Calculated properties

rev-vdW-DF2 run on RhAl3S6 (R-3), (11-20) surface plane, 6.0 Å thick film finished: calculated smallest direct gap = 0.460 eV
r²SCAN run on Sc2CuGa2 (C2/m), neutral Cu_Sc center (10-fold site), 30-atom host supercell finished: mean outward shift of the defect site's first shell of neighbours = -0.015 Å, largest shift of a host atom = 0.121 Å
r²SCAN run on rocksalt yttrium nitride (Fm-3m), Cd_Y center, substituted fraction x = 1/16 (remark: doubtful: the moment doesn't fit the electron count, so bands are partly filled on this k-mesh) finished: net spin moment of the cell = 0.777 μB, largest spin moment on one atom = 0.090 μB
r²SCAN run on Ru8PbB9 (Cc), middle impurity pair finished: shortest distance between the two Pb atoms = 4.146 Å
HSE06+D3(BJ) run on Sb4S3Te3 (P2/m) finished: calculated band gap = 0.0 eV
GGA-PBEsol run on Co2ZnB (P21/m) finished: volume = 10 Å³/atom
rev-vdW-DF2 run on La2GeBr2 (C2/m) finished: calculated band gap = 0.4 eV
r²SCAN run on Hf3Si2 (P4/mbm), Cd substituting for Hf (4-fold site), 8.33% Cd finished: lattice constant a = 6.983 Å, lattice constant c = 3.666 Å, mean distance from the doped site to its 4 nearest neighbours = 2.857 Å, change in volume per atom = -0.336 %